First-principles data

| Compound | Case | Functional | Remark | Bader atomic charge of the O atom taking part in the reaction, at the transition state [e] | Bader atomic charge of the H atom taking part in the reaction, at the transition state [e] | Bader atomic charge of the Hf atom taking part in the reaction, at the transition state [e] | Bader atomic charge of the Cl atom taking part in the reaction, at the transition state [e] |
|---|---|---|---|---|---|---|---|
| amorphous SiO2 with 4.1×10¹⁴ OH/cm² | reaction O-H* + HfCl4 → O-HfCl3* + HCl at a full inhibitor layer of methanesulfonic acid (bound by MeSO3H + OH* → CH3SO3* + H2O; 3.4 per nm²), supercell area of 1.45 nm² | r2SCAN+rVV10 | one patch of a glass that a learned potential made; the slab has a lower form | -1.54 | 0.40 | 2.55 | -0.38 |